formula & space group & case & theory & remark & result \\
\hline
bixbyite In2O3 & - & C_O center, μ_tot(q = +3) = 1 μB, μ_tot(q = +2) = 0 μB & HSE & it has rearranged away from the named sites; a lower state was found; one charge is never the lowest (negative U) & mass-weighted lattice relaxation ΔQ between the +3 and +2 charge states 7.04 amu^½ Å; peak atomic displacement for the +3/+2 charge-state pair 0.58 Å \\
SiH2I/CoSi(100) (Co/Si termination, acac precoverage 2.6 × 10¹⁴ cm⁻²) & - & 1.56 nm² cell, acac: acetylacetonate & optB88-vdW//rev-vdW-DF2 & the same calculation in rev-vdW-DF2 missed its lab check on clean surfaces & formation energy relative to SiH4(g), HI(g) and H2(g) -1.40 eV \\
gaseous MoO2(NH2)(iPr-amd) & - & name: amido(N,N'-diisopropylacetamidinato)dioxomolybdenum & binary-encounter-Bethe (BEB) theory on G0W0 levels//ωB97X-D3(BJ) & not checked against measurements & total electron impact ionisation cross-section at 70 eV 37.6 Å²; total electron impact ionisation cross-section at 100 eV 37.0 Å²; total electron impact ionisation cross-section at 200 eV 29.9 Å²; total electron impact ionisation cross-section at 500 eV 17.8 Å²; total electron impact ionisation cross-section at 1000 eV 10.8 Å² \\
bare, unpassivated (001) surface of the monoclinic polymorph of HfO2 & - & surface Hf atom (bonded to 5 O and H, and to C of the adsorbate; 0.8 Å below the adsorbate-free surface's top heavy atom) beside intact adsorbed GaEt3, adsorbed at a surface density of 0.95 × 10¹⁴ per cm² & r²SCAN on r²SCAN+rVV10 geometries & the surface is metastable, as it has a lower form & ground-state QTAIM charge of Hf 2.57 e; final-state Bader charge of Hf, including the core-hole charge 2.63 e \\
bulk GaF3 & R-3c & etch reaction GaF3(s) + 2 Hdmae(g) → GaF(dmae)2(g) + 2 HF(g) (dmae = 2-dimethylaminoethoxide) & RPBE//r²SCAN+rVV10 & only r2SCAN+rVV10 has a lab check's verdict & overall reaction energy, normalised to the number of atoms removed 0.71 eV \\
SiH2I2(ads) → SiHI2(ads) + H(ads) on Si-terminated NbSi2(10-12), CH3O-precovered at 7.8 nm⁻² & - & slab area 1.53 × 10⁻¹⁴ cm² per cell & rev-vdW-DF2 & this method missed its lab check on clean surfaces' barriers; the barrier may be too high, as the path starts above the reactants' lowest state; the surface itself rearranges; the layer rearranges into a higher form than its reference, and a lower one may exist; the barrier may be too low, as DFT didn't follow the whole path & ETS − E(gas-phase reactant) 1.11 eV \\
Si vacancy with added 3 H near the interface of pseudomorphic Si0.75Ge0.25 on Si(001) & - & 3.4 angstroms inside the silicon from interface 1 & HSE & one site in one model; this method missed its lab check & isotropic HFCC (29Si) of the atom with the largest spin population, charge state 0 -284.1 MHz \\
amorphous InGaZnO_x (In/Ga/Zn molar ratio 1/2/1) & - & O atom (of a hydroxyl; neighbours In at 2.17 Å (which has 5 O), In at 2.26 Å (6 O), Zn at 2.26 Å (5 O); H at 0.971 Å; 0.97 Å from the defect) at interstitial H (charge +1; as a hydroxyl; nearest metals In at 2.6 Å, Zn at 2.7 Å, In at 2.8 Å, Zn at 2.9 Å and In at 3.0 Å) & LAK ΔSCF on r²SCAN geometries & a learned potential made the glass; without the cell's charged background, about 0.2 eV higher per unit of positive charge & oxygen 1s core-level binding energy minus its mean value in the film without defects 1.68 eV \\
C & Fd-3m, no. 227 & Al_C–C_i complex, lowest-energy configuration for each charge state & DD-r²SCAN & the spin is unsure & (0/1-) charge transition level above the VBM 2.48 eV; rate of change with pressure of ET − EV for the (0/-1) level 10 meV/GPa; pressure derivative of the (0/-1) level depth below the conduction-band minimum -5 meV/GPa \\
wurtzite AlN with Mg on 8.33% of the cation sites and Zr on 8.33% of the cation sites & - & (0001) film at -1% biaxial strain, one quasi-random Al40Mg4Zr4N48 cell, uniform polarization reversal through the layered hexagonal structure & GGA-PBEsol & not checked against measurements & energy barrier for polarization reversal 359.0 meV per formula unit; relative energy of the reversed state (initial state = 0, dopants not redistributed) 4.8 meV per formula unit; Ps = ΔP/2 along the c axis 128.2 μC cm⁻² \\
gas-phase dissociative electron attachment e⁻ + Ga(NH2)(NHtBu)2 → Ga(NH2)(NHtBu) + NHtBu⁻ & - & - & PBE0-D3(BJ)//ωB97X-D3(BJ) & not checked against measurements & 0 K thermochemical limit for the reaction 2.79 eV \\
antipolar o-Hf0.5Zr0.5O2 (Pbca) with uncompensated V_O on 3.12% of O sites & - & film constrained in plane to the (111) net of the polar phase, biaxially strained by +2%, own lowest-energy orientation, alloy modeled by one Hf16Zr16O62 SQS & r²SCAN & not checked against measurements & shortest lattice parameter of the pseudocubic cell 5.084 Å; intermediate-length cell edge in the pseudocubic setting 5.099 Å; max(apc, bpc, cpc) 5.295 Å \\
amorphous In-Zn oxide (In:Zn = 1:5) & - & O atom (bonded to 1 In and 3 Zn; 2.42 Å from the defect) at an O vacancy (charge +2; the missing O was bonded to 1 In and 3 Zn; nearest metals Zn at 2.0 Å, Zn at 2.2 Å, Zn at 2.5 Å, In at 2.6 Å and In at 3.3 Å) & r²SCAN & not checked against measurements; a learned potential made the glass; without the cell's charged background, about 0.2 eV higher per unit of positive charge; with the core hole its sign may differ & initial-state O 1s binding energy relative to the average for oxygen in the defect-free film 0.15 eV; initial-state ΔBE(O 1s) vs. the same atom without the defect 0.43 eV \\
InMe3 adsorbed on bare amorphous Al2O3 & - & molecularly adsorbed at 0.90 per nm² & RPBE-D3//r²SCAN+rVV10 & not checked against measurements; partly dissociated, with a bond stretched by over 18%; one small patch, and a learned potential made the glass; at best metastable, as a reacted form is lower in r2SCAN+rVV10 & energy of adsorption, negative when adsorption is favorable -1.52 eV \\
TS2 for the aqueous H2SO5 oxidation of the Si-Ge bond in the SiH2(OH)-GeH3 cluster model of SiGe & - & 3 further explicit waters, etchant at 1 mol/L, its parts already together, multistep oxidation; at this point: Si-O forms, Ge-O forms, Si-Ge breaks, O-O breaks and H transfer & ωB97M-V/SMD//B3LYP-D4 & - & Wiberg bond order between the central Si and the leaving Ge 0.72; IAO atomic charge at the Si centre 0.96 e; IAO charge on the leaving Ge 0.24 e; Wiberg bond index of the forming Si–O bond 0.06 \\
CoSi2 & Fm-3m & randomly placed Cl atoms on Co sites, 12.1 per 100 lattice sites, or 36% of the Co sites & GGA-PBEsol & the lattice partly rebuilt itself on relaxing; a cell changed shape, which a film might not allow; not fully relaxed & atomic RMSD from ideal lattice sites 0.95 Å; ε₁,max over all cells, relative to the perfect crystal at equal volume, ±2 points 9.4 % \\